First-principles data

Crystal & System & Theory & Remark & Result \\
\hline
the reaction Rh(acac)(cod)* → Rh(cod)* + acac* on Rh(111) precovered with 10.2 Si per nm² & 1.57 nm² cell, acac: acetylacetonate, cod: 1,5-cyclooctadiene & harmonic transition-state theory on RPBE//rev-vdW-DF2 & only an estimate, as no saddle converged; may be too fast, as any rise to the separated fragments isn't counted & log10 γ at 300 °C, γ = reaction probability per gas-surface collision 0.0 \\
reaction ScCp2Cl* → ScCpCl* + (Cp)* on Al/Sc-terminated Al3Sc(111) precovered with 2.5 (Cp) per nm² & 2.03 nm² cell & harmonic transition-state theory on rev-vdW-DF2 & this method missed its lab check on clean surfaces' barriers; the path may rise further; a lower path may have been missed; only an estimate, as no saddle converged; may be too fast, as any rise to the separated fragments isn't counted; DFT didn't follow the whole path & log10 of the reactive sticking probability at 300 °C, assuming no blocking by the layer -7.3 \\
reaction Ru(tmm)(CO)3* → Ru(tmm)(CO)2* + CO* on Ru(10-15) precovered with 2.4 tmm per nm² & 1.69 nm² cell, tmm: trimethylenemethane & harmonic transition-state theory on r²SCAN+rVV10//rev-vdW-DF2 & the same calculation in rev-vdW-DF2 missed its lab check on clean surfaces' barriers; may be too fast, as any rise to the separated fragments isn't counted & log10 of the reactive sticking probability at 300 °C, assuming no blocking by the layer 0.0 \\
elementary step NH3* → NH2* + H* on Ir(211) precovered with 1.6 cyclopentadienyl groups per nm² & 1.82 nm² cell & harmonic transition-state theory on rev-vdW-DF2 & this method missed its lab check on clean surfaces' barriers; any barrier to entering the layer is left out & log10 of the reactive sticking probability at 300 °C, assuming no blocking by the layer -0.3 \\
SiCl4* dissociation into SiCl3* and Cl* on the Si-terminated (112) surface of tetragonal WSi2 with 12.1 preadsorbed O atoms per nm² & 1.24 nm² cell & harmonic transition-state theory on rev-vdW-DF2 & this method missed its lab check on clean surfaces' barriers; the barrier may be too high, as the path starts above the reactants' lowest state; the surface itself rearranges; the layer rearranges into a higher form than its reference, and a lower one may exist; may include a further rebuilding of the surface; the barrier may be too low, as DFT didn't follow the whole path; may be too fast, as any rise to the separated fragments isn't counted & log10 of the reactive sticking probability at 300 °C, assuming no blocking by the layer -17.3 \\
the reaction HCHO* → HCO* + H* on Mo(110) precovered with 6.2 Br per nm² & 1.12 nm² cell & harmonic transition-state theory on rev-vdW-DF2 & this method missed its lab check on clean surfaces' barriers; any barrier to entering the layer is left out & log10 of the reactive sticking probability at 300 °C, assuming no blocking by the layer 0.0 \\
reaction Cu(Me-amd)* → Cu* + Me-amd* on Al-terminated θ-CuAl2(001) precovered with 6.8 CH3 per nm² & 1.46 nm² cell, Me-amd: N,N'-dimethylacetamidinate & harmonic transition-state theory on rev-vdW-DF2 & this method missed its lab check on clean surfaces' barriers; the saddle has no imaginary mode on a rigid slab; the surface itself rearranges; the layer rearranges into a higher form than its reference, and a lower one may exist; may be too fast, as any rise to the separated fragments isn't counted & log10 of the reactive sticking probability at 300 °C, assuming no blocking by the layer 0.0 \\
Si3H8* dissociation into SiH3SiH2SiH2* and H* on the Si-terminated (112) surface of tetragonal MoSi2 with 8.1 preadsorbed Cl atoms per nm² & 1.24 nm² cell & harmonic transition-state theory on optB88-vdW//rev-vdW-DF2 & the same calculation in rev-vdW-DF2 missed its lab check on clean surfaces' barriers; the layer has a lower arrangement that the search missed; the surface itself rearranges; the layer rearranges into a higher form than its reference, and a lower one may exist; may include a further rebuilding of the surface & log10 of the reactive sticking probability at 300 °C, assuming no blocking by the layer -14.4 \\
the reaction Al(CH3)2Cl* → Al(CH3)Cl* + CH3* on Al/Ni-terminated NiAl(110) precovered with 3.2 PF3 per nm² & 0.94 nm² cell & harmonic transition-state theory on r²SCAN+rVV10//rev-vdW-DF2 & the same calculation in rev-vdW-DF2 missed its lab check on clean surfaces' barriers; may be too fast, as any rise to the separated fragments isn't counted & log10 of the reactive sticking probability at 300 °C, assuming no blocking by the layer -0.1 \\
SiH3N(CH3)2(ad) → SiH2N(CH3)2(ad) + H(ad) on Ni/Si-terminated NiSi(111) precovered with N(CH3)2 at 3.5 × 10¹⁴ cm⁻² & 1.16 nm² cell & harmonic transition-state theory on RPBE//rev-vdW-DF2 & the barrier may be far too high, as the path may not begin at the reactant's lowest pose; getting through the layer probably has a higher barrier; may be too fast, as any rise to the separated fragments isn't counted & log10 of the reactive sticking probability at 300 °C, assuming no blocking by the layer -22.3 \\
reaction SiH3N(CH3)2* → N(CH3)2* + SiH3* on Ni-terminated δ-Ni2Si(100) (axes b < a < c) precovered with 5.7 Cl per nm² & 1.05 nm² cell & harmonic transition-state theory on RPBE//rev-vdW-DF2 & the layer rearranges into a higher form than its reference, and a lower one may exist; may be too fast, as any rise to the separated fragments isn't counted & log10 of the reactive sticking probability at 300 °C, assuming no blocking by the layer -15.0 \\
IrF6* scission to IrF5* + F* on Si-terminated IrSi (011) (axis convention b < a < c) precovered by 7.6 Si nm⁻² & 1.57 nm² cell & harmonic transition-state theory on optB88-vdW//rev-vdW-DF2 & the same calculation in rev-vdW-DF2 missed its lab check on clean surfaces' barriers; the surface itself rearranges; may be too fast, as any rise to the separated fragments isn't counted; further bonds break past the saddle & log10 γ at 300 °C, γ = reaction probability per gas-surface collision 0.0 \\